DFT results

We ran DD-PBE0 on HSE06 geometries on the Zr–vacancy complex (ZrHf–VO) in hafnium oxide (Pca21) (charge -1, spin 1/2, on the O site with 4 Hf at a mean 2.18 Å, about C1 symmetry, nucleus: Hf with 6 O at 2.05 to 2.22 Å, 3.22 Å from the atom with the most spin) (remark: the electron may be partly the host's own) and found that its net spin on the atom (in its Voronoi cell) is 0.086 electrons.

We ran r²SCAN on HSE06 geometries on the Ti–O complex (Ti_Si–O_i) in 4H-silicon carbide (4H polytype, charge +1, spin 1/2, on the quasi-cubic site of Si, about Cs symmetry, nucleus: Si with 4 C at 1.87 to 1.91 Å, 4.75 Å from the atom with the most spin) and found that its net spin on the atom (in its Voronoi cell) is 0.015 electrons.

We ran PBEsol on HSE06 geometries on the Au–Te complex (AuSi–TeSi) in silicon-I (charge +1, spin 1, about C3v symmetry, nucleus: Si with 4 Si at 2.35 to 2.36 Å, 5.92 Å from the atom with the most spin, mean of 6 alike) (remark: the ground state is unsure) and found that its net spin on the atom (in its Voronoi cell) is 0.034 electrons.